{"compound": "Ti2PtLiIn2", "space_group": "P-6m2, #187", "method": "HSE06", "bulk modulus [GPa]": 117}
{"compound": "NdPdGa6", "space_group": "P4/mmm, #123", "method": "SevenNet-l3i5 (machine-learned potential)", "bulk modulus [GPa]": 75}
{"compound": "IrSbP", "space_group": "P21/c, #14", "method": "SevenNet-0 (machine-learned potential)", "bulk modulus [GPa]": 121}
{"compound": "MgSr2Zn", "space_group": "P4/mmm, #123", "method": "MACE-MPA-0 (machine-learned potential)", "bulk modulus [GPa]": 25}
{"compound": "lutetium niobate (LuNbO4)", "space_group": "Cmc21, #36", "method": "HSE06", "bulk modulus [GPa]": 111}
{"compound": "Ca4Zn4SiGe3", "space_group": "Imm2, #44", "method": "PBEsol", "bulk modulus [GPa]": 56}
{"compound": "NaAgF2", "space_group": "P63/mmc, #194", "method": "vdW-DF", "bulk modulus [GPa]": 47}
{"compound": "FeCo2Pd", "space_group": "P4mm", "method": "EAM (force field)", "bulk modulus [GPa]": 173}
{"compound": "CaPtCu2", "space_group": "R3m, #160", "method": "PBEsol", "bulk modulus [GPa]": 67}
{"compound": "Sn2PbSi5", "space_group": "Cmm2, #35", "method": "PBEsol", "bulk modulus [GPa]": 64}
{"compound": "V3Cu", "space_group": "Pm-3n", "method": "PBEsol", "bulk modulus [GPa]": 199}
{"compound": "CsHTe3", "space_group": "P21, #4", "method": "PBEsol", "bulk modulus [GPa]": 7}
{"compound": "Mg2HgZn3Te6", "space_group": "P3m1, #156", "method": "PET-OMat-S (machine-learned potential)", "bulk modulus [GPa]": 37}
{"compound": "Ga4AlN4As", "space_group": "I-4m2, #119", "method": "MACE-MPA-0 (machine-learned potential)", "remark": "doubtful: it relaxed to a cell whose proportions differ from the given one's by over 8%", "bulk modulus [GPa]": 104}
{"compound": "Sb2S2Se", "space_group": "R-3m, #166", "method": "optB86b-vdW", "bulk modulus [GPa]": 37}
{"compound": "Mg2Sc2Au3Zn", "space_group": "P-4m2", "method": "PBEsol", "bulk modulus [GPa]": 99}
{"compound": "Mg6S3OSe2", "space_group": "P1, #1", "method": "SevenNet-l3i5 (machine-learned potential)", "bulk modulus [GPa]": 55}
{"compound": "Sr2AgCuS4", "space_group": "C2/m", "method": "PBEsol", "bulk modulus [GPa]": 51}
{"compound": "Nb6CN5", "space_group": "R32, #155", "method": "PET-OMat-S (machine-learned potential)", "bulk modulus [GPa]": 302}
{"compound": "MgZnSn", "space_group": "P63mc, #186", "method": "PBEsol", "bulk modulus [GPa]": 55}
{"compound": "Mg2TaPt3", "space_group": "P4/mmm", "method": "PBEsol", "bulk modulus [GPa]": 162}
{"compound": "BaSr3Zn2", "space_group": "P4mm, #99", "method": "HSE06", "bulk modulus [GPa]": 16}
{"compound": "KH4WNS4", "space_group": "I-4, #82", "method": "optPBE-vdW", "bulk modulus [GPa]": 13}
{"compound": "Y2CuAg", "space_group": "Amm2, #38", "method": "PBEsol", "bulk modulus [GPa]": 72}
{"compound": "NaLiZnSnSe4", "space_group": "Pc, #7", "method": "PBEsol", "bulk modulus [GPa]": 31}
{"compound": "AuAgSn", "space_group": "P4/nmm, #129", "method": "PET-OMAD-S (machine-learned potential)", "bulk modulus [GPa]": 89}
{"compound": "LaAgCuIn3", "space_group": "P-6m2", "method": "PET-MAD-S 1.6 (machine-learned potential)", "bulk modulus [GPa]": 84}
{"compound": "HgMg3Se3Te", "space_group": "P3m1, #156", "method": "PET-OMat-S (machine-learned potential)", "bulk modulus [GPa]": 41}
{"compound": "HfTiAu", "space_group": "P4/nmm, #129", "method": "MACE-MPA-0 (machine-learned potential)", "bulk modulus [GPa]": 138}
{"compound": "RbVOBrCl3", "space_group": "P1", "method": "PBEsol", "bulk modulus [GPa]": 8}
{"compound": "Hf3Ru2Cu", "space_group": "P4/mmm", "method": "PBEsol", "bulk modulus [GPa]": 182}
{"compound": "MgPtNiAl", "space_group": "F-43m, #216", "method": "PBEsol", "bulk modulus [GPa]": 151}